Computed values

TaC2H6SeCl5 (Cmc2_1)
functional: HSE06
calculated Eg: 3.23 eV

Fr2VS2 (Ibam)
functional: r²SCAN+rVV10
vanadium 3d occupation number per atom: 3.8
occupied V 3d band center relative to the valence band maximum: -1.58 eV
sulfur 3p occupation number per atom: 5.1
occupied S 3p band center relative to the valence band maximum: -3.72 eV

Pd8Al2Ge (Immm)
functional: r2SCAN
lightness in the CIE L*a*b* color space: 82
a*: 0.00
yellowness (b*): 4
CIELAB chroma C*: 4

Rb2TlCu2Cl6 (P-1)
functional: r²SCAN+U+rVV10
Cu–Cl nearest-neighbor distance: 2.25 Å
Tl–Cl nearest-neighbor distance: 2.73 Å
Rb–Cl nearest-neighbor distance: 3.21 Å

KBeMnTe3 (Cmcm)
functional: r²SCAN+rVV10
calculated Eg: 0.00 eV

FePdBr5 (C2/c)
functional: r²SCAN+U+rVV10
in-plane electron mass: 0.74 m0
n-type DOS effective mass: 2.5 m0
conduction-band effective DOS at room temperature: 9.7e+19 cm^-3
energy separation to the next conduction band of the same spin: 0.03 eV
effective mass (holes): 2.3 m0
intralayer hole effective mass: 3.7 m0

La2AuGa (P2_1/m)
functional: r2SCAN
average net Bader charge per La atom: 1.40 e
average net Bader charge per Au atom: -1.58 e
average net Bader charge per Ga atom: -1.22 e

Ba2Mn(AsO4)2 (P2_1/c)
functional: r²SCAN+U
formation energy relative to the convex hull: 5 meV/atom
density: 4.78 g/cm³